Ba4Ag2AsP (P2/m) by DFT-r2SCAN => lowest optical phonon frequency at Γ (imaginary shown as negative) 29.52 cm^-1, lattice thermal conductivity (κxx + κyy + κzz)/3 at 300 K 0.861 W/m-K, orientation-averaged phonon thermal conductivity at 300 K for isotopically pure material 0.862 W/m-K
CaCd2Ag2 (I4/mmm) by MS-B86bl => near-Fermi-level density of states (DOS, window half-width ≈ 0.2 eV) 0.440 states/eV per atom
Mg2MnI6 (C2/m) by DFT (LDA) => maximum spin magnetic moment on a single atom 4.705 Bohr magnetons
BaSrBiI (R3m) by PET-OMat-S (machine-learned potential) (remark: without LO-TO splitting) => highest optical phonon frequency at Γ 113 cm^-1